DFT results

A neutral vacant Mg site (Va_Mg) (site 2 of 2) in magnesium zinc oxide (MgZn2O3) in Pm (24-atom cell, chemical potentials of the pure elements) was studied in DFT (PBEsol), where its formation enthalpy equals 8.02 eV.
A neutral vacant C site (Va_C) (next to 1 Ta, 2 W and 3 Zr) in zirconium tantalum tungsten carbide (Zr2TaWC4) in P2/m (32-atom cell, chemical potentials of the pure elements) was studied in PET-MAD-S 1.6 (machine-learned potential), where its formation enthalpy equals 0.58 eV.
Within N12, a neutral vacant La site (Va_La) (7-fold site) in La-Zn-Sn compound La3Zn2Sn2 in Immm (35-atom cell, chemical potentials of the pure elements) (remark: doubtful: it includes the strain energy of another functional's geometry) is found to have a formation enthalpy of 3.33 eV.
A neutral vacant Te site (Va_Te) in OSeTe in P2_1/m (24-atom cell, chemical potentials of the pure elements) was studied in DFT-LDA (remark: doubtful: it includes the strain energy of another functional's geometry), where its formation enthalpy equals 2.49 eV.
Within DFT (PBEsol), a neutral K interstitial (K_i) in potassium sodium titanium fluoride (KNaTiF6) in P312 (27-atom cell, chemical potentials of the pure elements) is found to have a formation enthalpy of -0.94 eV.
Within HSE06+D3(BJ), a neutral vacant Nb site (Va_Nb) in zirconium niobium telluride (ZrNbTe4) in C2/m (36-atom cell, chemical potentials of the pure elements) (remark: doubtful: it includes the strain energy of another functional's geometry) is found to have a formation enthalpy of 3.04 eV.
A neutral vacant Sb site (Va_Sb) in cesium gold antimonide (Cs2AuSb) in Cmcm (32-atom cell, chemical potentials of the pure elements) was studied in MS-PBEl (remark: doubtful: it includes the strain energy of another functional's geometry), where its formation enthalpy equals 2.64 eV.
A neutral O interstitial in Y6ZrO12 in R-3 (38-atom cell, from the pure elements) was studied in MACE-MPA-0 (machine-learned potential), where its formation enthalpy equals 0.27 eV.
The neutral He interstitial (He_i) in β-mercury (32-atom cell, chemical potentials of the pure elements) was studied in DFT (PBEsol), where its formation enthalpy equals 0.66 eV.
A neutral vacant N site (Va_N) (site 5 of 5) in B3In2N5 in Cm (30-atom cell, chemical potentials of the pure elements) was studied in r2SCAN meta-GGA, where its formation enthalpy equals 4.38 eV.
The neutral N interstitial (N_i) in yttrium bismuth selenide (Y6BiSe5) in C2/m (36-atom cell, chemical potentials of the pure elements) was studied in r2SCAN meta-GGA, where its formation enthalpy equals -1.83 eV.
Within r2SCAN+SOC, a neutral vacant Zr site (Va_Zr) (16-fold site) in zirconium zinc oxide (Zr4ZnO2) in P2_1/m (28-atom cell, chemical potentials of the pure elements) (remark: doubtful: it includes the strain energy of another functional's geometry) is found to have a formation enthalpy of 2.24 eV.
Within r2SCAN+SOC, a neutral vacant Ge site (Va_Ge) in barium platinum iridium germanide (BaPtIrGe2) in I-4m2 (25-atom cell, chemical potentials of the pure elements) (remark: doubtful: it includes the strain energy of another functional's geometry) is found to have a formation enthalpy of 1.68 eV.
Within r2SCAN+SOC, a neutral vacant Ga site (Va_Ga) in Y-Pt-Ga compound YPt9Ga2 in P4/mmm (24-atom cell, chemical potentials of the pure elements) (remark: doubtful: it includes the strain energy of another functional's geometry) is found to have a formation enthalpy of 2.60 eV.
Within r2SCAN+rVV10, a neutral Ru vacancy in Ti2MoRu in P4/mmm (32-atom cell, from the pure elements) is found to have a formation enthalpy of 3.54 eV.
Within PET-OMat-S (machine-learned potential), a neutral Al-on-Fe antisite (14-fold site) in Fe4CoAl in P4/mmm (24-atom cell, from the pure elements) is found to have a formation enthalpy of -0.15 eV.
Within PET-OMAD-S (machine-learned potential), a neutral vacant Si site (Va_Si) in barium copper silicide (BaCu2Si) in R-3m (32-atom cell, chemical potentials of the pure elements) is found to have a formation enthalpy of 2.42 eV.
The neutral H interstitial (H_i) in Eu2O6S in C2/c (36-atom cell, chemical potentials of the pure elements) was studied in HSE06 hybrid DFT (remark: doubtful: it includes the strain energy of another functional's geometry), where its formation enthalpy equals 0.41 eV.
Within HSE06 hybrid DFT, a neutral As antisite on the Sb site (As_Sb) in As2In4PSb in I-4 (32-atom cell, chemical potentials of the pure elements) (remark: doubtful: it includes the strain energy of another functional's geometry) is found to have a formation enthalpy of -0.34 eV.
Within HSE06 hybrid DFT, a neutral Sc antisite on the K site (Sc_K) in potassium scandium ruthenium oxide (K2ScRuO6) in Fm-3m (40-atom cell, chemical potentials of the pure elements) (remark: doubtful: it includes the strain energy of another functional's geometry) is found to have a formation enthalpy of -5.66 eV.
A neutral La-on-Ru antisite in La2Ru2Zn in C2/m (30-atom cell, from the pure elements) was studied in r2SCAN+SOC (remark: doubtful: it includes the strain energy of another functional's geometry), where its formation enthalpy equals 1.13 eV.
Within DFT (PBEsol), a neutral In-on-Ni antisite in Ni3AuIn2 in P-6m2 (36-atom cell, from the pure elements) is found to have a formation enthalpy of 0.55 eV.
A neutral vacant Zr site (Va_Zr) (site 4 of 4) in hafnium zirconium niobium nitride (HfZr4Nb2N7) in Cm (42-atom cell, chemical potentials of the pure elements) was studied in HSE06 hybrid DFT (remark: doubtful: it includes the strain energy of another functional's geometry), where its formation enthalpy equals 2.75 eV.
A neutral vacant Ag site (Va_Ag) (site 1 of 2) in Mg-Ag-Bi compound MgAg6Bi in P-6m2 (24-atom cell, chemical potentials of the pure elements) was studied in PET-OMat-S (machine-learned potential), where its formation enthalpy equals 0.39 eV.